When the homogeneous gas-phase protolytic reaction between MoOCl4 and PH3 producing MoO(PH2)Cl3 and HCl is calculated with ωB97X-D3(BJ), the length of the new molybdenum–phosphorus bond in the first reaction product is 2.48 Å, the first-product Mayer bond order for the newly created Mo–P bond is 1.02, the Hirshfeld charge q(Mo) in the first product is 0.73 e, the length of the new hydrogen–chlorine bond in the second reaction product is 1.28 Å and the Mayer bond order between the newly bonded H and Cl atoms in the second product is 0.99.